First-principles data

r2SCAN predicts that B on N's site at the perfect screw dislocation in BN (boron nitride) (F-43m) (b = 1/2⟨110⟩, ξ ∥ ⟨110⟩, lowest-energy core among those found, 10.2 Å of line per defect) has a nearest-neighbor distance of B at the dislocation core, charge state 0 of 1.56 angstrom, a net atomic charge of B at the dislocation core from Löwdin population analysis, charge state 0 of -0.21 e, a separation between the most favourable binding site and the centre of the dislocation core in charge state 0 of 0.6 angstrom and a Voronoi excess volume, before segregation, of its most favourable core site at charge 0 of 11.2 %.